First-principles data

Formula; Symmetry; Case; Functional; Remark; Surface formation energy [J/m²]
MgScCu2; P63/mmc; (10-10) surface, 3.8 Å film; hybrid DFT (HSE06); doubtful: it includes the strain energy of another functional's geometry; 1.57
TaNbNi; Fmmm; (1 1 0) facet, 4.2 Å thin film; DFT (r2SCAN); -; 2.64
LaGa2Al4; Cmmm; (1 0 0) facet, 4.2 Å thin film; DFT (r2SCAN); -; 0.94
Ti4Co5Ag; P4/mmm; (110) surface, 8.4 Å film; hybrid DFT (HSE06); doubtful: it includes the strain energy of another functional's geometry; 1.92
MgPtIn; F-43m; (110) surface, 11.1 Å film; DFT-PBEsol; -; 1.02
Pb3SnO6; R-3; (11-20) facet, 8.9 Å thin film; DFT (LDA); doubtful: it includes the strain energy of another functional's geometry; 0.94
ZrAuIn; P-62m; (10-10) facet, 12.4 Å thin film; hybrid DFT (HSE06); doubtful: it includes the strain energy of another functional's geometry; 1.65
Ni3Sb2As2; P2_1/c; (0 1 0) facet, 9.5 Å thin film; r2SCAN+rVV10; -; 1.04
MgTaIrZn; F-43m; (110) surface, 4.4 Å film; DFT-PBEsol; -; 1.72
La4InTe3; I4/mmm; (1 0 0) facet, 16.0 Å thin film; DFT-PBEsol; -; 0.56
Heusler HfNi2Sn; -; (1 1 0) facet, 11.0 Å thin film; DFT (r2SCAN); -; 1.63
Ta4W3Mo4; C2/m; (1 1 0) facet, 8.9 Å thin film; EAM (force field); -; 2.38